DFT results

With transition-state theory on rev-vdW-DF2//r²SCAN+rVV10 (no better than guessing on published processes), we obtain for the initial uptake of MoCl5 after the inhibitor (dimethylamino)trimethylsilane (100 Pa; a full layer wherever it stays) on clean Ru(0001) compared with amorphous SiO2 with an OH density of 4.1 nm⁻² (under 10 Pa of precursor) (remark: this method missed its lab check on sticking probabilities; first steps on ideal surfaces, not a film's selectivity; one patch of a glass that a learned potential made; the slab has a lower form; this approach missed its lab check on selectivity; uptake on Ru(0001) may be too high) a log10 of the ratio of the uptake rate on Ru(0001) to that on SiO2 at 250 °C of 17.3.